First-principles data

(110)-oriented intermetallic HfPd2Ag surface (space group P4/mmm, #123), thickness t = 12.0 Å by r2SCAN+SOC → surface energy 1.5 J/m²
(110)-oriented F4IrO2Rb2 surface (space group C2/m, #12), thickness t = 20.7 Å by r2SCAN meta-GGA → surface energy 0.2 J/m²
(11-20)-oriented Hg2S3TeZn2 surface (space group P3m1, #156), thickness t = 4.0 Å by DFT-LDA (remark: doubtful: it includes the strain energy of another functional's geometry) → surface energy 0.2 J/m²
MoGaO3 (space group C2/c), (001) surface, 7.8 Å film by DFT-LDA (remark: not the ground state; doubtful: it includes the strain energy of another functional's geometry) → surface energy 0.6 J/m²
Cd2HgS2Se (space group Imm2), (010) surface, 6.3 Å film by PET-MAD-S 1.6 (machine-learned potential) → surface energy 0.4 J/m²
strontium calcium oxide SrCaO4 (space group C2/m, #12), (010)-oriented surface, thickness t = 7.1 Å by HSE06 hybrid DFT → surface energy 0.6 J/m²
(110)-oriented CHfN3Zr3 surface (space group P4mm, #99), thickness t = 6.9 Å by HISS (remark: doubtful: it includes the strain energy of another functional's geometry) → surface energy 1.6 J/m²
(10-11)-oriented As2O6Ra surface (space group P-31m, #162), thickness t = 7.0 Å by HISS (remark: doubtful: it includes the strain energy of another functional's geometry) → surface energy 0.4 J/m²
(001)-oriented orthorhombic CaGeO3 perovskite surface, thickness t = 7.9 Å by DFT (PBEsol) → surface energy 1.2 J/m²
(100)-oriented intermetallic Rh2Pd13 surface (space group P-1, #2), thickness t = 9.0 Å by DFT (PBEsol) → surface energy 2.1 J/m²
(10-10)-oriented intermetallic TaRh3 surface (space group P6_3/mmc, #194), thickness t = 9.5 Å by r2SCAN meta-GGA → surface energy 2.8 J/m²
KN3 (space group R-3m), (11-20) surface, 6.2 Å film by r2SCAN meta-GGA → surface energy 0.2 J/m²
La3Pd2Sn4 (space group C2/m), (010) surface, 7.0 Å film by r2SCAN+SOC (remark: doubtful: it includes the strain energy of another functional's geometry) → surface energy 1.0 J/m²
(110)-oriented intermetallic TiW surface (space group Cmme, #67), thickness t = 6.4 Å by EAM (force field) → surface energy 2.2 J/m²
cobalt vanadium sulfide CoVS3 (space group P2_1/m, #11), (100)-oriented surface, thickness t = 5.8 Å by HSE06 hybrid DFT (remark: doubtful: it includes the strain energy of another functional's geometry) → surface energy 1.1 J/m²
(010)-oriented AgO8ScTe2 surface (space group Cmmm, #65), thickness t = 7.1 Å by mBEEF (remark: doubtful: it includes the strain energy of another functional's geometry) → surface energy 0.2 J/m²